Q: What does r²SCAN give for the (210) surface of Fe2Pt (Fd-3m)?
A: The workfunction is 4.29 eV.

Q: What does r²SCAN give for the (112) surface of DyPt2Si2 (I4/mmm)?
A: The workfunction is 4.41 eV.

Task: estimate the PBEsol result for the (100) face of Ni$_2$La$_3$Ge$_2$ (Pbcm, No. 57) (no spin).
Answer: workfunction 2.90 eV

Task: estimate the r²SCAN result for the (221) face of Be$_3$Mn (P4/mmm, No. 123).
Answer: workfunction 4.54 eV

Task: estimate the r²SCAN result for the (100) face of Bi$_6$Al$_2$Ca$_5$ (Pbam, No. 55).
Answer: workfunction 3.57 eV

Q: What does r²SCAN give for the (20-23) face of NiAs-type TiSb?
A: The workfunction is 4.24 eV.

Q: What does r²SCAN give for the (110) face of B2 RhFe?
A: The workfunction is 4.78 eV.

Task: estimate the r²SCAN result for the (102) face of Cu$_4$RbS$_3$ (P4/mmm, No. 123).
Answer: workfunction 4.41 eV

Q: What does r²SCAN give for the (112) face of FeTaGe (Pnma, No. 62)?
A: The workfunction is 4.53 eV.

Q: What does r²SCAN give for the (331) face of Tc$_2$WSi (Fm-3m, No. 225)?
A: The workfunction is 4.52 eV.

Q: What does r²SCAN give for the (101) face of Sn$_2$Al$_2$Co$_3$ (Immm, No. 71)?
A: The workfunction is 4.67 eV.

Task: estimate the r²SCAN result for the (001) face of MoVZr (Imma, No. 74).
Answer: workfunction 3.63 eV

Task: estimate the r²SCAN result for the (110) face of AlMnCu$_2$ Heusler alloy.
Answer: workfunction 4.53 eV

Task: estimate the r²SCAN result for the (0001) face of D019 GaMn$_3$ (P6$_3$/mmc, No. 194).
Answer: workfunction 4.32 eV

Task: estimate the r2SCAN+rVV10 result for the (100) face of HgCuTe$_2$ (I-42d, No. 122).
Answer: workfunction 4.98 eV

Task: estimate the r²SCAN result for the (211) surface of HfCu4Si2 (P42/mnm).
Answer: workfunction 4.57 eV